DFT-r2SCAN gives monoclinic K2Tl3InCl6 [No. 5] an average Cl-site bond length (6 nearest neighbors) of 3.191 Å.